protonolysis reaction Sn(CH₃)(NH₂)₃(g) + NH₃(g) → Sn(NH₂)₄(g) + CH₄(g) by PBE0-D3(BJ)//ωB97X-D3(BJ) (remark: the same calculation in ωB97M-V missed its lab check on activation energies) -> activation enthalpy at 298 K relative to the separated reactants on the singlet surface 139.6 kJ mol⁻¹
3C-SiC (space group F-43m, No. 216), Ag_Si, N↑ − N↓ equivalent to 2 μB at q = -1 and 1 μB at q = -2 by DD-r2SCAN (remark: the spin is unsure) -> mass-weighted atomic displacement between the relaxed -1 and -2 charge states 0.71 amu^½ Å, maximum ionic displacement between the -1 and -2 charge states 0.04 Å
α-cristobalite SiO₂(101) with a single-silanol surface concentration of 4.9 × 10¹⁴ cm⁻², reaction Zn-O-H* + ZnEt2 → Zn-O-ZnEt* + C2H6 (next cycle's ligand exchange; following O-H* + ZnMe2 → O-ZnMe* + CH4 and then O-ZnMe* + H2O → O-Zn(OH)* + CH4; the grafted Zn is bonded to one O and one OH of the surface), in-plane supercell area of 1.63 nm² by r2SCAN+rVV10 (remark: the reference surface relaxed to a lower form) -> saddle-point distance R(H···C) of the bond formed in the reaction 1.42 Å, saddle-point distance R(Zn···O) of the bond formed in the reaction 2.13 Å, TS bond length of the scissile O-H bond 1.24 Å, TS bond length of the scissile Zn-C bond 2.15 Å, transition-state ν_imag (lower bound) 1241 cm-1
RuAl (space group Pm-3m, No. 221), pair of Cu atoms, each substituting for Ru,, CsCl structure type, 108-site cell, separated by 5.19 Å (5.17 Å between the unrelaxed lattice sites), 1 common host neighbour(s) by r2SCAN meta-GGA (remark: not checked against measurements) -> binding energy (positive for attraction) -0.019 eV
a single Ag adatom on monolayer WSe2 under 3% of biaxial tension by rev-vdW-DF2 (remark: the same calculation in r2SCAN+rVV10 missed its lab check on barriers) -> hopping diffusion barrier E_hop along the lowest-barrier direction 0.062 eV
wurtzite GaN (space group P63mc), Mn on Ga's site next to S on N's site, charge 0, Cs symmetry, local vibrational mode: the 2nd highest of 3, in a phonon gap by r2SCAN meta-GGA (remark: its lab check passed, but had no case like this) -> harmonic vibrational frequency 411 cm-1, harmonic LVM frequency with the defect's S as S-34 instead of S-32 402 cm-1
amorphous ternary oxide containing gallium and zinc in a mole ratio of 1 to 5, Zn atom (bonded to 4 O; 2.60 Å from the defect) at interstitial H (charge +1; as a hydroxyl; nearest metals Zn at 2.4 Å, Ga at 2.5 Å, Zn at 2.6 Å, Zn at 2.6 Å and Zn at 2.8 Å) by LAK on r2SCAN geometries (remark: such values missed their lab check; a learned potential made the glass; includes a lasting rearrangement of the glass) -> ⁶⁷Zn quadrupolar coupling constant C_Q 37.1 MHz
alpha-quartz GeO2 (space group P3121), Mg on Ge's site, net spin 1 μB at charge +1 and 0 μB at charge 0 by r2SCAN meta-GGA (remark: it has rearranged away from the named sites; the same atoms are lower as another defect; from an extrapolated curve; such barriers missed their lab check, and real ones can be far lower) -> classical hole capture barrier at charge 0 from the configuration coordinate diagram 0.00 eV
an N vacancy with added H near the interface of Si2N2O on Si(001), 0.2 Å into the Si from interface 1 by HSE06 hybrid DFT (remark: one site in one model; the defect moves or rebonds away from this site; includes a wider rearrangement of the stack; not checked against measurements) -> passivation energy E_pass vs. molecular H₂ (E_F = E_v + E_g/2 of Si, exothermic if negative) -0.74 eV
monoclinic HfO₂, Al_Hf–Ta_Hf complex, charge -1, spin 1/2, about C1 symmetry, nucleus: Al with 6 O at 1.85 to 2.10 Å, part of the defect, 3.76 Å from the atom with the most spin by r2SCAN on HSE06 geometries (remark: the isotropic part lacks core polarization) -> ²⁷Al isotropic hyperfine coupling constant 3.38 MHz, ²⁷Al anisotropic hyperfine constant b (A∥ = a + 2b) 0.45 MHz
alpha-Al2O3 (space group R-3c), Hg on Al's site, net spin 0 μB at charge -1 and 1 μB at charge -2 by DD-r2SCAN -> mass-weighted atomic displacement between the relaxed -1 and -2 charge states 2.17 amu^½ Å, maximum ionic displacement between the -1 and -2 charge states 0.13 Å
ZnO (P63mc) with Ti on 6.25% of the Zn sites (2.6×10²¹ cm⁻³), periodic array of neutral dopants, at the undoped r2SCAN lattice, site symmetry m, no spin-orbit coupling by LAK on r2SCAN geometries (remark: not checked against measurements; another form is close in energy, and other methods may prefer it) -> rigid-band E_F − E_CBM of the pure host at equal electron concentration 1.737 eV, Fermi-level density of states N(E_F) for the same number of electrons in rigid host bands 3.3e+21 per eV per cm³
16-formula-unit cell of α-PbO₂-phase TiO₂ containing 1 Zn and 2 Ta in place of Ti atoms, stress-free, lowest-energy arrangement identified by DFT-LDA (remark: the same calculation in r2SCAN+rVV10 missed its lab check; the rutile cell can't hold a distortion that may lower it; these methods wrongly put other TiO2 phases below rutile; the α-PbO2-type cell's phonons weren't tested) -> relative phase energy E − E(rutile) -28.5 meV per formula unit
HfZrO₄ (space group Pc, No. 7), W_Hf–Oᵢ complex, polar orthorhombic phase, Hf and Zr on alternating (001) planes, -2 charge state, spin S = 1, ≈C1 symmetry by r2SCAN on HSE06 geometries -> total net spin on hafnium atoms 0.03 electrons, total net spin on oxygen atoms 0.42 electrons, total net spin on tungsten atoms 1.49 electrons, total net spin on zirconium atoms 0.06 electrons
Hf(N(CH3)2)4 adsorbed on Si-terminated HfSi(210) (axes b < c < a) by optB88-vdW//rev-vdW-DF2 (remark: the same calculation in rev-vdW-DF2 missed its lab check on binding energies) -> harmonic Gibbs free energy of adsorption at 10 Pa and 200 °C -0.90 eV, harmonic Gibbs free energy of adsorption at 10 Pa and 300 °C -0.50 eV, harmonic Gibbs free energy of adsorption at 10 Pa and 400 °C -0.11 eV
low-density amorphous InGaZnO₄ (4.75 g/cm³), O atom (bonded to 1 In, 1 Ga and 1 Zn; 3.28 Å from the defect) at an O vacancy holding two H (charge 0; as two H on metals; the missing O was bonded to 2 In, 1 Ga and 1 Zn; nearest metals In at 2.0 Å, Ga at 2.3 Å, Zn at 2.6 Å, In at 2.6 Å and Zn at 3.5 Å) by r2SCAN meta-GGA (remark: not checked against measurements; a learned potential made the glass; includes a lasting rearrangement of the glass; with the core hole its sign may differ) -> O 1s binding energy shift in the initial-state approximation, relative to the O mean in the pristine film 0.39 eV, O 1s binding energy shift in the initial-state approximation, relative to the same atom without the defect 0.06 eV